Calculated properties

## β-Si3N4, C at the Si position (C(Si)), total spin moment of 1 μB in the +1 charge state and 0 μB in the 0 charge state
HISS results
remark: one vibration describes it poorly; from an extrapolated curve; such barriers missed their lab check, and real ones can be far lower
classical hole capture barrier at charge 0 from the configuration coordinate diagram: 0.15 eV
non-radiative hole-capture barrier by Marcus theory, starting from charge state 0: 0.06 eV

## monoclinic HfO2 (space group P21/c), Zr-N pair (Zr(Hf)–N(i)), charge +2, spin 1/2, about C1 symmetry, nucleus: N with 2 O at 1.35 to 1.36 Å, 1 Zr at 2.40 Å and 3 Hf at 2.59 to 2.93 Å, part of the defect and with the most spin
HSE results
¹⁴N A-tensor eigenvalue of smallest magnitude: 1.39 MHz
nitrogen-14 hyperfine interaction tensor eigenvalue with the middle absolute value: 3.18 MHz
¹⁴N HFC tensor principal value of greatest magnitude: 131 MHz
part of the ¹⁴N hyperfine constant a_iso due to core-electron spin polarization: -42.2 MHz

## cleavage of hydrogen from surface-bound AlHCl, with AlCl and H both staying adsorbed, on NiAl(100) terminated by aluminum
RPBE//rev-vdW-DF2 results
remark: this method puts whole depositions too far uphill
ΔE_rxn (species adsorbed separately): -0.36 eV

## free-standing (0001) La2O3 slab (hexagonal, P-3m1) comprising 4 cation layers, indexed on a 3.9 × 3.9 × 6.1 Å cell, 2×2 supercell, 2 extra O per face bound as peroxide, per 53 Å² cell
one-shot HSE06 on r2SCAN+rVV10 orbitals and geometries results
remark: not checked against measurements
surface energy per unit area (mean of both faces, relative to the crystal and free O2 at 0 K): 0.76 J/m2
film energy relative to the bulk hexagonal (P-3m1) phase and free O2 molecules at 0 K: 316.4 meV per cation
energy of the peroxide-bearing film minus that of the bare film and the O2 consumed, per added O: 0.061 eV
ionization potential change ΔI compared with the bare slab (bulk valence band top to vacuum level, both faces averaged): -0.17 eV

## bare W(100), one impact of a neutral 8 eV He atom, incident along the normal, on a line that passes 1.87 Å from W at the top and 0.60 Å from W 1.5 Å below the top, slab at 0 K, depths below the host's highest atom, negative above it
r2SCAN molecular dynamics results
remark: one trajectory, not a mean
projectile dNN (t = 0.7 fs): 3.51 Å
projectile dNN (t = 4 fs): 2.98 Å
projectile dNN (t = 7.4 fs): 2.51 Å
projectile dNN (t = 10.9 fs): 2.13 Å
projectile dNN (t = 14.8 fs): 1.89 Å
projectile dNN (t = 20.7 fs): 1.43 Å

## a-InGaZnO (In:Ga:Zn = 1:2:1), O atom (bonded to 2 Ga and 1 Zn; 3.79 Å from the defect) at an O vacancy (charge +2; the missing O was bonded to 1 In, 1 Ga and 1 Zn; nearest metals Zn at 2.5 Å, In at 2.8 Å, Ga at 2.9 Å, Ga at 3.2 Å and Zn at 3.3 Å)
HSE06 on r2SCAN geometries results
remark: such values missed their lab check; a learned potential made the glass
¹⁷O quadrupole coupling C_Q (eQV_zz/h): 5.57 MHz

## Si(111), with one OH on each top Si atom, ordered monolayer of the aminosilane C22H49NSi (O-H* + R-SiMe2(NMe2) → O-SiMe2R* + HNMe2, R = octadecyl), coverage 3.13 molecules nm⁻², 2 per surface cell
optB88-vdW on rev-vdW-DF2 geometries results
remark: this kind of calculation missed its lab check; such changes were mostly too negative
vacuum level shift ΔE_vac on coating, excluding band bending: -0.30 eV

## α-cristobalite SiO2(101) slab terminated by 4.9 single Si–OH groups per nm² of surface, etch step (*O)SiF(CH3)2 + HF(g) + NH3(g) → *OH + NH3(g) + SiF2(CH3)2(g) (HF breaking the last Si-O back bond, with NH3 as the proton's relay), in-plane cell area of 1.63 nm²
r2SCAN+rVV10 results
shift in the out-of-plane dipole per cell relative to the pre-step surface (positive toward vacuum, after reaction and loss of any volatile product): -0.34 e Å

## interstitial H near the interface of SiO2 on the polar faces of Al0.25Ga0.75N, 2.6 Å into the Al0.25Ga0.75N from interface 2, the N face, (000-1), of Al0.25Ga0.75N against SiO2, bonded to 1 N at charge +1, bonded to 3 Al at charge -1
HSE results
remark: one site in one model; its depth differs with its charge
net spin moment of the cell at charge -1: 0.00 μB
d_min of the H atom (bond to Al, q = -1): 1.755 Å
partial charge of the hydrogen atom from intrinsic atomic orbitals, charge state -1: -0.30 e

## amorphous oxide of In and Zn in the atomic ratio 2:1, O atom (bonded to 2 In and 2 Zn; 3.21 Å from the defect) at interstitial H (charge +1; as a hydroxyl; nearest metals In at 2.6 Å, In at 2.7 Å, In at 2.7 Å, Zn at 2.8 Å and In at 2.9 Å)
HSE06 on r2SCAN geometries results
remark: such values missed their lab check; a learned potential made the glass; includes a lasting rearrangement of the glass
¹⁷O quadrupole coupling C_Q (eQV_zz/h): 4.42 MHz

## antipolar orthorhombic (Pbca) HfO2 with Sc on 6.25% of the cation sites and compensating vacancies on 1.56% of the O sites, clamped to the polar phase's (111) plane at +3% biaxial strain, in its own lowest orientation, one quasi-random Hf30Sc2O63 cell
r2SCAN+rVV10 results
Sc effective coordination number: 6.2
mean bond length around Sc: 2.165 Å
Hf effective coordination number: 6.7
mean bond length around Hf: 2.149 Å
O effective coordination number: 3.4
mean bond length around O: 2.150 Å

## rhombohedral TiBaO3, interstitial Zn atom (Zn(i))
HSE results
remark: a lower state may be missing; this method missed its lab check on levels
ZPL position for hole capture by a center of charge +1: 3.44 eV
reorganisation energy λ for hole capture by a centre of charge +1: 1.08 eV
average vibrational quantum for hole capture by a center of charge +1: 78 meV
lower bound on the Huang–Rhys factor S for hole capture in charge state +1: 13.7
classical barrier for nonradiative hole capture in charge state +1: 1.30 eV
emission peak energy for radiative hole capture in charge state +1: 2.36 eV

## bare Pnma-NiSi(010) (shortest cell edge along b), surface Ni atom (bonded to 4 Si, and to 2 C of the adsorbate; 0.1 Å above the adsorbate-free surface's top heavy atom) beside intact adsorbed CoCp2, surface coverage 0.89 nm⁻²
PBEsol ΔSCF on r2SCAN+rVV10 geometries results
remark: its lab check passed, but had no case like this; the thin slab distorts; the surface is metastable, as it has a lower form; partly dissociated, with a bond stretched by over 18%; its calibration, in a metal, may not carry over; a bond of the surface opens
BE(Ni 2p3/2) relative to the Fermi edge with single-line experimental calibration: 852.94 eV

## tetragonal IrO2 (iridium oxide) (space group P42/mnm), Ti at the Ir position (Ti(Ir))
RPBE on r2SCAN geometries results
remark: not checked against measurements
heat of solution of titanium (references: bulk Ti and bulk Ir): -6.35 eV

## SiH3Cl* → SiH3* + Cl* on F-precovered, Si-terminated tetragonal WSi2(112) (16.9 F/nm²), A = 1.24 nm²
rev-vdW-DF2 results
remark: the layer has a lower arrangement that the search missed; the surface itself rearranges; the layer rearranges into a higher form than its reference, and a lower one may exist; may include a further rebuilding of the surface
breaking Si-Cl bond distance at the TS: 2.40 Å
TS imaginary mode frequency with a frozen slab (absolute value): 206 cm⁻¹
Q_ads^TS (Bader, net): -0.03 e
ZPE correction to Ea,fwd: -0.02 eV

## hafnon (HfSiO4), Mn at the Hf position (Mn(Hf)), charge -2, spin 5/2, about D2d symmetry, nucleus: Si with 4 O at 1.60 to 1.64 Å, 3.61 Å from the atom with the most spin, mean of 4 alike
PBEsol on HSE06 geometries results
remark: the isotropic part lacks core polarization
²⁹Si isotropic hyperfine coupling constant: -3.07 MHz
²⁹Si anisotropic hyperfine parameter b (with A∥ = a + 2b): -0.41 MHz